First-principles data

At the PW91 level, BaFCl in P4/nmm, tetragonal (-1.5% biaxial strain in the (100) plane) shows a computed lowest direct band-gap energy E_dir of 5.374 eV. According to HSE06@PBE, Ba3SnS5 in I4/mcm, tetragonal (+3% biaxial strain in the (001) plane, other dimensions held) has a computed VBM–CBM gap of 2.72 eV. According to rev-vdW-DF2, Sn5MgO6 in P4mm, tetragonal (+0.75% biaxial strain in the (001) plane) has a mh* (harmonic average over directions) of 1.397 m₀, an energy relative to the unstrained structure of 0.911 meV atom⁻¹ and an average in-plane stress (tensile positive) of 1.212 GPa. At the rev-vdW-DF2 level, BrF3 in Cmc21 (+3% uniaxial strain along [001], other dimensions held) shows an effective mass of electrons of 1.47 m₀. According to PBEsol, SrFe2ZrO6 in P4/mmm, tetragonal has a net magnetic moment μ of 0.42 μB per atom. At the PW91 level, GaAlP2 in P3m1 (at 0.5 GPa) (remark: without LO-TO splitting) shows a highest phonon wavenumber at q = 0 (without LO–TO splitting) of 428 1/cm. At the PBEsol level, CoAgAl5 in Cm shows an average nearest-neighbor distance at the 12-coordinate Ag site of 2.850 Å. According to RPBE, AgAl5Se8 in F-43m, cubic has a volume per atom of 23.3 Å³ per atom.